Calculated properties

## (101) surface of α-cristobalite SiO2 with a single-silanol density of 4.9 nm⁻², etch step (*O)Si(CH3)3 + H2O(g) → *OH + Si(CH3)3(OH)(g) (H2O breaking the last Si-O back bond), simulation cell of 1.63 nm²
r2SCAN+rVV10 results
Si-O distance at the transition state (a bond that the reaction forms): 1.90 Å
O-H distance at the transition state (a bond that the reaction forms): 1.52 Å
oxygen–hydrogen separation in the transition state for the bond that breaks: 1.02 Å
silicon–oxygen separation in the transition state for the bond that breaks: 2.04 Å

## Si(100)-(2×1):H with one H on each dimer atom, etch step (*Si)2SiF2 + H2O(g) → (*Si)SiF2(OH) + *SiH (H2O breaking the Si-Si back bond; once the site has reacted with 1 HF), surface area of 1.18 nm² per cell
r2SCAN+rVV10 results
r(Si-O) at the TS, bond formed: 1.79 Å
r(Si-H) at the TS, bond formed: 2.11 Å
oxygen-hydrogen distance in the transition-state geometry, for the bond that breaks: 1.02 Å
r‡(Si-Si), bond cleaved in the reaction: 3.24 Å
lower bound on the magnitude of the transition-state imaginary frequency: 174 cm^-1